According to r2SCAN, 193Ir Mössbauer spectroscopy of SrIrF5 (#15) has an isomer shift against Ir metal (Ir) of -3.27 mm/s.
At the r2SCAN level, 193Ir Mössbauer spectroscopy of LaRu2IrB2 (#65) shows an isomer shift against Ir metal (Ir) of 0.15 mm/s.
According to r2SCAN, the 193Ir Mössbauer spectrum of Sr2Rh2Ir (Immm) has an isomer shift against Ir metal (Ir) of 1.51 mm/s.
At the r2SCAN level, the 193Ir Mössbauer spectrum of ScIr2Ga3 (Cmcm) shows an isomer shift against Ir metal (Ir) of 0.02 mm/s.
According to r2SCAN, 193Ir Mössbauer spectroscopy of Tb5Ir4Ge10 (#127) has an isomer shift against Ir metal (Ir) of -0.08 mm/s.
According to r2SCAN, 193Ir Mössbauer spectroscopy of SrIrAl4 (#51) has an isomer shift against Ir metal (Ir) of 0.80 mm/s.
At the r2SCAN level, 193Ir Mössbauer spectroscopy of La2Co3IrSi4 (#115) shows an isomer shift against Ir metal (Ir) of 0.55 mm/s.
At the r2SCAN level, 193Ir Mössbauer spectroscopy of Zr3RuIr2Ga3 (#189) shows an isomer shift against Ir metal (Ir) of 1.33 mm/s.
At the r2SCAN level, 193Ir Mössbauer spectroscopy of IrAu2Sn6 (#71) shows an isomer shift against Ir metal (Ir) of -0.64 mm/s.
According to r2SCAN, 193Ir Mössbauer spectroscopy of Sr2Ir (#225) has an isomer shift against Ir metal (Ir) of 2.28 mm/s and a quadrupole splitting (Ir) of 0.00 mm/s.
At the r2SCAN level, 193Ir Mössbauer spectroscopy of YIrC2 (#38) shows an isomer shift against Ir metal (Ir) of 0.35 mm/s.
At the r2SCAN level, 193Ir Mössbauer spectroscopy of Sr2IrSnN (#123) shows an isomer shift against Ir metal (Ir) of 1.46 mm/s.
At the r2SCAN level, 193Ir Mössbauer spectroscopy of Li3IrO4 (#12) shows an isomer shift against Ir metal (Ir) of 0.13 mm/s.
According to r2SCAN, 193Ir Mössbauer spectroscopy of Y3RhIr2Sn3 (#189) has an isomer shift against Ir metal (Ir) of 0.86 mm/s.
According to r2SCAN, the 193Ir Mössbauer spectrum of Y2NiIr (P21/m) has an isomer shift against Ir metal (Ir) of 2.43 mm/s.
According to r2SCAN, the 193Ir Mössbauer spectrum of Nb2IrZn (Pmmm) has an isomer shift against Ir metal (Ir) of 0.97 mm/s.